| Compound | System | Theory | Remark | E_bind for Oᵢ× + Oᵢ•• → (Oᵢ-Oᵢ)•• (> 0 is attractive) [eV] |
|---|---|---|---|---|
| ferroelectric orthorhombic hafnium dioxide | O–O complex (Oᵢ–Oᵢ) | HSE | the host may rearrange around O_i(+2) | 0.39 |